DFT results

r2SCAN+rVV10 predicts that rock-salt ZrN (Fm-3m, No. 225) has a magnetic moment of 0.00 μB/atom.

the bands' velocities (r2SCAN, with PBEsol's spin-orbit correction) gives Tc1 Ti1 W2 (Pmma, No. 51) (spin-orbit: if heavy) a plasma energy in r2SCAN, with any correction for spin-orbit coupling of 5.59 eV.

In experiments on MnPd (CuAuI type, P4/mmm), the ordered moment is 4.4 μB (for Mn, 298 K, neutron diffraction). r²SCAN gives L10 MnPd (P4/mmm) a largest atomic moment of 4.12 μB, a magnetisation of 0.00 T, a size of the spin polarisation at Fermi level of 0.00 % and a lead of parallel spins over the best other order of -170 meV per magnetic atom.

r2SCANh predicts that Ag1 Al1 As4 Si2 (I-4, No. 82) (remark: without LO-TO splitting) has a highest zone-center phonon of 401 cm-1.

r²SCAN predicts that SrZnSbH (R-3m) has a shear modulus of 16 GPa and a Young's modulus of 42 GPa.

r²SCAN gives Cs2 Ga1 O2 (Ibam, No. 72) a calculated band gap of 0.00 eV.

r²SCAN gives Ba3 O1 Si1 (I4/mcm, No. 140) a magnetic moment of 0.00 μB/atom.

Boltzmann equation in r2SCAN+U predicts that B2 Mn1 O6 Zr1 (R-3, No. 148) (temperature: 300) has a mean width of the phonons, as a share of their frequency, at 300 K by the Boltzmann equation in r2SCAN+U of 1.65 % and a share of the lattice thermal conductivity that is tunnelling between modes at 300 K by the Boltzmann equation in r2SCAN+U of 4.38 %.

r²SCAN predicts that Ti4FeSb2 (I4/mcm) has a magnetic moment of 0.00 μB/atom.

r2SCAN+rVV10 with independent particles and HSE06's gap, at long wavelengths predicts that Mg3 P16 Te3 (Pmn2_1, No. 31) has a long-wave birefringence by independent particles of 0.556 and a long-wave refractive index by independent particles of 2.90.

r²SCAN predicts that TaVRe (Imma) has a shear modulus of 93 GPa and a Young's modulus of 250 GPa.

AMSET without the carriers' screening of phonons (r2SCAN's bands fitted to HSE06's, with spin-orbit coupling) gives CuCdAuSiTe4 (Pc) a share of polar phonons in the pure crystal's scattering of electrons at 300 K of 94 %, a ratio of the best axis's peak power factor with electrons at 300 K by AMSET to the worst axis's at that doping of 1.3, a peak power factor with electrons at 300 K by AMSET along the best axis of 7.1 μW/(cm K²), a conductivity with 10¹⁹ electrons per cm³ at 300 K by AMSET of 730 S/cm and a mobility with 10¹⁹ electrons per cm³ at 300 K by AMSET of 455 cm²/(V s).

r²SCAN predicts that Li1 N1 O3 Sc3 (Pm-3m, No. 221) has a formation energy of -3.02 eV/atom.

r2SCAN+rVV10 predicts that the (21-31) facet of F3 N1 (P6_3, No. 173) has a surface energy of 0.09 J/m2.

r²SCAN predicts that Cu2MnS2 (C2) (temperature: 300) has a share of the heat-carrying phonons' scattering that is by four-phonon collisions at 300 K by the Boltzmann equation in r2SCAN of 20.4 % and a free path beyond which half of the heat is carried at 300 K by the Boltzmann equation in r2SCAN of 23.8 nm.

DD-RSH-CAM with spin-orbit coupling gives Br8 Mg1 Na6 (Fm-3m, No. 225) a calculated excess of the least direct gap over the band gap by DD-RSH-CAM of 0.00 eV.

r2SCAN+rVV10 gives Cs1 In1 Te2 (I4/mcm, No. 140) a change of the mean refractive index with pressure of 63.88 10⁻³ per GPa, a largest stress-optic coefficient of 74.42 per TPa, a largest acousto-optic figure of merit for longitudinal sound of 170.10 10⁻¹⁵ s³/kg and a largest Brillouin figure n⁷p²/ρv of 1642 10⁻⁹ m² s/kg.

r2SCAN+rVV10 predicts that the (101) surface of KMoOCl2F3 (P-1) has a surface energy of 0.19 J/m2.

anisotropic Eliashberg theory in r2SCAN gives Al1 Mo1 Nb2 (P4_2/mmc, No. 131) (spin-orbit: if heavy) a superconducting temperature by anisotropic Eliashberg theory in r2SCAN, with any correction for spin-orbit coupling of 18.6 K.

r²SCAN gives La2Ni2Te (R-3m) a volume of 25.1 Å³/atom.

r²SCAN gives Ca3 F2 O12 Ta4 (R-3m, No. 166) a magnetic moment of 0.00 μB/atom.

PBEsol gives Cs2 Na2 Se1 (R-3m, No. 166) a calculated band gap of 0.00 eV.

r²SCAN predicts that Cu3 Na1 S8 (R-3, No. 148) has a density of 3.76 g/cm³, an energy above competing phases of 66 meV/atom, a cohesive energy of 3.28 eV/atom and a states at Fermi level of 0.66 per eV per atom.

r²SCAN predicts that C3 Re2 U2 (C2/m, No. 12) has a volume of 13.9 Å³/atom.